DFT results

r2SCAN run on low-density a-InGaZnO4 (ρ = 4.75 g/cm³), Zn atom (bonded to 3 O at 1.88 Å), quenched sample no. 1, free of defects (remark: such values missed their lab check; a learned potential made the glass) finished: ⁶⁷Zn C_Q = 54.1 MHz, electric-field-gradient (EFG) asymmetry η = 0.08